{"formula": "COOH adsorbed at Ru(0001) with 1.9 nm⁻² of pre-adsorbed chd", "case": "1.59 nm² cell, chd: 1,3-cyclohexadiene", "xc": "rev-vdW-DF2", "smallest bond length between O of the adsorbate and Ru of the surface [Å]": 2.18, "smallest bond length between C of the adsorbate and Ru of the surface [Å]": 2.03, "longest O-C bond length in the adsorbate [Å]": 1.36, "O-H bond length of the adsorbed species [Å]": 0.98}